First-principles data

Q: What does r2SCAN give for NbAsO4 (P-1, No. 2)?
A: The energy separation ΔE to the next valence band is 0.28 eV.